gallium(III) nitride, pair made of a N interstitial and a Ge-on-Ga substitution, most favourable atomic arrangement for each defect charge | r2SCAN (remark: not checked against measurements) | minimum principal component of the elastic dipole tensor, charge state +1, Fermi level at the valence band maximum (positive for expansion): 7.7 eV | middle eigenvalue of the elastic dipole tensor, charge state +1, EF at the valence band maximum (positive for lattice expansion): 13.8 eV | maximum eigenvalue of the elastic dipole tensor Pij for q = +1 and EF = E_VBM (positive = expansive): 21.8 eV
α-aluminium oxide in R-3c, Ta-on-Al substitution, overall spin moment 2 μB when the defect charge is 0, 3 μB when it is -1 | DD-r2SCAN (remark: such values missed their lab check) | emission linewidth at 0 K for electron capture by the 0 charge state: 0.73 eV | PL FWHM (0 K, hole capture, initial charge -1): 0.75 eV
tetragonal strontium titanium oxide in I4/mcm, pair made of a Mg-on-Ti substitution and a F-on-O substitution, charge -1, on the O site with 2 Ti at 1.96 Å and 4 Sr at 2.76 Å, atom: F with 1 Mg at 2.00 Å, 1 Ti at 2.12 Å and 4 Sr at 2.60 to 2.95 Å, part of the defect | r2SCAN | net Bader charge on F in the ground state: -0.86 e
Hf on Mo's site beside an adatom of H in free-standing monolayer 2H-MoTe2 | dielectric-dependent range-separated hybrid r2SCAN (remark: the same atoms are lower as another defect; a charge is only barely stable; such values missed their lab check) | donor level (1+/0) above Ev: 0.13 eV | donor level (1+/0) below Ec: 1.77 eV | (+1/0) charge transition level relative to the vacuum level: -5.26 eV